Simulation summary

[rev-vdW-DF2] MoOCl4* + SiI3* → MoOCl3* + SiClI3* step on the (110) surface of Mo3Si with Si termination (remark: this method puts whole depositions too far uphill): energy change of the surface reaction, each species adsorbed on its own = -0.23 eV
[rev-vdW-DF2//r2SCAN+rVV10] clean tungsten (110) surface, reaction Hf(MeCp)2Me(OMe) → C14H19HfO* + H* (by C-H scission; Hf(MeCp)2Me(OMe) = methoxo(methyl)bis(methylcyclopentadienyl)hafnium) at a full inhibitor layer of pyridine (bound by pyridine → C5H4N* + ½ H2; 4.7 per nm²), 1.48 nm² of surface per supercell (remark: not checked against measurements; a product has no bond to the surface, and might desorb; the inhibitors move aside, over an unknown barrier): energy of the adsorbed products relative to the separated reactants = 0.51 eV